With HSE06 hybrid DFT, we obtain for Sb substituting for Sn (site 2 of 3) in Mg4Pd2Sn5 (P2/m) (1 in 15) (remark: doubtful: the cells may differ in a second way, such as a distortion that only some of them made, so their differences needn't come from the stated change) a density of states within about 0.4 eV of the Fermi level of 0.336 states/eV per atom.
With r2SCAN meta-GGA, we obtain for a neutral Si vacancy (site 2 of 4) in NbW3Si8 (P4/mmm) (48-atom cell, from the pure elements) a formation energy of 2.78 eV.
With DFT (PBEsol), we obtain for the (001) surface of MgScNi (Cmcm) (7.5 Å film) a density of states within about 0.2 eV of the Fermi level of 0.918 states/eV per atom.
With r²SCAN-L, we obtain for a v_Zr⁰ center (site 1 of 2) in Ga1 N1 Zr2 (R3m, No. 160) (28 atoms per supercell, pure elements as reference) (remark: doubtful: it includes the strain energy of another functional's geometry) a formation energy of 3.23 eV.
With MS1, we obtain for a Co_Nb⁰ center in Co4 Cu1 Nb1 (F4̄3m, No. 216) (periodic cell with 24 atoms) (remark: doubtful: the cells may be in different spin or electronic states, so their differences needn't come from the stated change) a density of states within about 0.4 eV of the Fermi level of 0.790 states/eV per atom, a spin polarisation near the Fermi level of -39.63 %, a net spin moment of the cell of 25.55 μB and a largest spin moment on one atom of 2.143 μB.
With DFT (PBEsol), we obtain for the Ag1 F2(101) surface (I4/mcm, No. 140) (d_slab = 6.1 Å) a surface energy of 0.20 J/m².
With r2SCAN meta-GGA, we obtain for an Al_Sn center (site 2 of 2) in Pd12 Sn3 Ta1 (P4/mmm, No. 123) (1/6 substitution) a lattice constant a of 3.966 Å, a lattice constant c of 15.90 Å, a mean distance from the doped site to its 12 nearest neighbours of 2.792 Å and a change in volume per atom of -1.185 %.
With vdW-DF2, we obtain for the (10-10) surface of MoCo5 (P-62m) (15.1 Å film) a net magnetic moment of 0.70 μB per atom.